{"compound": "MgZrNi₂Bi₂", "space_group": "Fdd2, orthorhombic", "system": "substitutional tantalum on the zirconium site, sublattice concentration 1/4", "method": "MS-B86bl", "remark": "doubtful: it includes the strain energy of another functional's geometry", "substitutional energy [eV]": 2.10}
{"compound": "Cs2Mn3Te4", "space_group": "Ibam", "system": "Bi substituting for Te, 1 in 16", "method": "PBE0", "remark": "not the ground state; doubtful", "calculated widest band gap in the vicinity of the Fermi level [eV]": 1.560}
{"compound": "Ba₄Sr₄Ca₅", "space_group": "I4/m, tetragonal", "system": "(100)-oriented surface, thickness t = 14.8 Å", "method": "HSE06", "E_vac − E_F [eV]": 2.38}
{"compound": "ordered Mg₀.₅Cd₀.₅Te", "space_group": "Pmc2₁, orthorhombic", "system": "(110)-oriented surface, thickness t = 7.9 Å", "method": "BLYP+D3(BJ)", "ionisation energy [eV]": 5.30}
{"compound": "BeCdSnPbAs₄", "space_group": "I4̄, tetragonal", "method": "r²SCAN", "ΔE_f [eV per atom]": -0.15}
{"compound": "YbAuIn", "space_group": "P6̄2m, hexagonal", "method": "r²SCAN", "remark": "doubtful", "density of states within about 0.2 eV of the Fermi energy [states/eV per atom]": 1.671}
{"compound": "cubic BaZrO3", "space_group": "Pm-3m", "system": "Cs substituting for Ba, 1 in 8", "method": "PET-MAD-S 1.6+D3(BJ) (machine-learned potential)", "substitutional energy [eV]": 3.88}
{"compound": "BaSrPo2", "space_group": "P4/mmm", "method": "PET-MAD-S 1.6 (machine-learned potential)", "Debye characteristic temperature from elastic data [K]": 158.5}
{"compound": "La₃LuO₆", "space_group": "Pm, monoclinic", "system": "neutral lanthanum-site vacancy (site 1 of 3), 30-atom cell, μ_i = μ_i(pure element)", "method": "GGA-PBEsol", "formation energy E_f [eV]": 11.30}
{"compound": "VWMoGe₆", "space_group": "Fmm2, orthorhombic", "method": "r²SCAN", "ΔE_f [eV per atom]": -0.03}
{"compound": "high-temperature hexagonal BaAl₂O₄", "system": "substitutional zinc on the aluminum site, sublattice concentration 1/12", "method": "r²SCAN", "total spin magnetic moment of the cell [μ_B]": 1, "maximum spin magnetic moment on a single atom [μ_B]": 0.157}
{"compound": "Mg₃Zn₈Al", "space_group": "R3m, rhombohedral", "system": "substitutional tin on the aluminum site, sublattice concentration 1/4", "method": "r²SCAN", "substitutional energy [eV]": 0.32}
{"compound": "ZrIr₂Ni", "space_group": "P4/mmm, tetragonal", "method": "PET-OMat-S (machine-learned potential)", "c44 [GPa]": 145.1, "isotropic Poisson ratio (VRH)": 0.282}
{"compound": "W₂Pt₄Ni₃", "system": "slab cut parallel to the (100) plane, approximately 8 Å thick, indexed in the ordered unit cell, with Cu on the outermost Ni sites", "method": "r²SCAN", "E_vac − E_F [eV]": 4.16}
{"compound": "MnFe2PtNi2", "space_group": "P4mm", "system": "(110) surface, 3.7 Å film", "method": "HSE06", "remark": "not the ground state", "calculated band-gap energy [eV]": 0.00}
{"compound": "RbRuCl6", "space_group": "R-3m", "system": "O substituting for Cl, 1 in 24", "method": "r²SCAN", "calculated widest band gap in the vicinity of the Fermi level [eV]": 0.491, "calculated E_LUMO − E_HOMO [eV]": 0.491}